First-principles data

## C_i near the SiO₂/4H-SiC interface, polar (0001) and (000-1) faces, 4H-SiC(0001) Si-face/SiO₂ interface 1, site 0.5 Å on the 4H-SiC side, 2 C and 1 Si bonds at charge +2 vs. 1 C and 3 Si bonds at charge -2
HISS results
remark: one site in one model; the same calculation in HSE06 missed its lab check
+2/+1 CTL referenced to the 4H-SiC VBM: 0.93 eV
+1/0 CTL referenced to the 4H-SiC VBM: 1.48 eV